In2Si2O7 (110) [C2/m] with a CuAlO2 (11-20) [R-3m] overlayer by r2SCAN+rVV10 -> ideal work of separation 1.11 J/m2, shortest interfacial contact distance 1.86 angstrom, dipole potential step across the interface -0.374 eV
Fm-3m K2Se(110) on F-43m ErAuSn(110), fit 2 by r2SCAN+rVV10 -> ideal work of separation 0.882 J/m2, shortest interfacial contact distance 2.82 angstrom, dipole potential step across the interface -2.51 eV
Pnma NiGe(101) on F-43m CdSe(110) by r2SCAN+rVV10 (remark: this method failed a lab check: work of separation) -> ideal work of separation 1.21 J/m2
Pm-3m LuMg(111) on P41212 Ti5Si4(100) by r2SCAN+rVV10 -> ideal work of separation 3.00 J/m2, shortest interfacial contact distance 2.61 angstrom, junction contact potential -0.870 eV
Nb5B6 (010) [Cmmm] with a Mg (0001) [P63/mmc] overlayer by r2SCAN+rVV10 -> ideal work of separation 2.77 J/m2, shortest interfacial contact distance 2.74 angstrom, junction contact potential -0.147 eV
BaO2 (001) [I4/mmm] with a BeTe (100) [F-43m] overlayer by r2SCAN+rVV10 -> ideal work of separation 1.29 J/m2, shortest interfacial contact distance 1.41 angstrom, dipole potential step across the interface 2.19 eV
Pm-3m TbMg(110) on Cmcm CaPtO3(110) by r2SCAN+rVV10 (remark: this method failed a lab check: work of separation) -> ideal work of separation 6.43 J/m2
FeRh (110) [Pm-3m] with an Ag (110) [Fm-3m] overlayer by r2SCAN+rVV10 -> ideal work of separation 2.62 J/m2, shortest interfacial contact distance 2.61 angstrom, junction contact potential -0.750 eV
rock salt-structured TaC (110)–Mg (0001) interface by r2SCAN+rVV10 -> ideal work of separation 2.93 J/m2, work of adhesion (capped at twice the metal surface energy) 1.33 J/m2, Young's contact angle 0 deg, metal–substrate distance 2.00 angstrom
BiVO4 (11-1) [C2/c] with an YCuS2 (100) [Pnma] overlayer by r2SCAN+rVV10 -> ideal work of separation 0.755 J/m2, shortest interfacial contact distance 2.27 angstrom, dipole potential step across the interface 2.12 eV
Cu (100) [Fm-3m] with a Ca (100) [Fm-3m] overlayer, fit 2 by r2SCAN+rVV10 -> ideal work of separation 1.85 J/m2, shortest interfacial contact distance 2.63 angstrom, junction contact potential -1.73 eV
Ti-terminated orthorhombic perovskite-structured CaTiO3 (010)–W (110) interface by r2SCAN+rVV10 (remark: this method failed a lab check: a work of adhesion's change between two substrates) -> ideal work of separation 2.85 J/m2, work of adhesion (capped at twice the metal surface energy) 2.85 J/m2, Young's contact angle 106 deg
MgO (100) [Fm-3m] with a NaO (10-10) [P-62m] overlayer by r2SCAN+rVV10 -> ideal work of separation 0.923 J/m2, shortest interfacial contact distance 2.11 angstrom, dipole potential step across the interface -1.16 eV
Fd-3m Lu2Sn2O7(110) on Fm-3m Xe(110) by r2SCAN+rVV10 -> ideal work of separation 0.153 J/m2, shortest interfacial contact distance 3.33 angstrom, dipole potential step across the interface 0.241 eV
ZrN (100) [Fm-3m] with a Pb (100) [Fm-3m] overlayer by r2SCAN+rVV10 -> ideal work of separation 1.12 J/m2, shortest interfacial contact distance 2.54 angstrom, junction contact potential 1.71 eV
Sb2Te3 (0001) [R-3m] with a BN (0001) [P63/mmc] overlayer by r2SCAN+rVV10 -> ideal work of separation 0.287 J/m2, shortest interfacial contact distance 3.67 angstrom, dipole potential step across the interface -0.279 eV